Compound; System; Method; Remark; Result
fluorine-terminated silicon (111) surface with one F on each topmost atom; recoil ejection of Si from the surface, Si pushed directly away from the surface along its normal, 4 Si-Si bonds holding it, 2.36 Å beneath the uppermost atom, 1.15 nm² cell at 0 K; r2SCAN; this method missed its lab check on differences between elements' cohesive energies; frozen-atom removal energy (to take neutral Si far away with every atom frozen) 9.08 eV
hydroxylated monoclinic HfO2(-111), with 2.3 terminal OH and 2.3 bridging OH per nm², then modified (OH replaced by Br: 3.1 per nm²); recoil ejection of HfBr from the surface, kick along the outward normal to the group HfBr as a whole with ligands that it shared with its neighbours, which has 5 Hf-O, 1 Hf-Br and 1 Br-Hf bonds to the surface and whose Hf lies 2.05 Å below the highest atom, 1.31 nm² cell at 0 K; r2SCAN+rVV10 on r2SCAN geometries; not checked against measurements; frozen-atom removal energy (to take neutral HfBr far away with every atom frozen) 21.57 eV
initially bare TiN(100), with N replaced by 3 F at 1.4 per nm²; recoil ejection of F from the surface, momentum imparted along the outward normal to F lying 2.01 Å below the uppermost atom and held to the surface by 5 F-Ti bonds, 0.71 nm² surface cell at 0 K; r2SCAN+rVV10 on r2SCAN geometries; not checked against measurements; frozen-atom removal energy (to take neutral F far away with every atom frozen) 5.95 eV